{"formula": "zirconium carbide", "sg": "Fm-3m", "case": "oxygen in an interstitial position (O_{i}), most stable site, O takes a site of C and pushes that atom out, O next to 6 Zr and 1 C, host C displaced off the lattice sites", "xc": "DFT-r2SCAN", "minimum O-Zr distance [angstrom]": 2.38, "minimum O-C distance [angstrom]": 2.86, "off-center displacement of O from the vacancy at the nearest ideal C site [angstrom]": 0.07}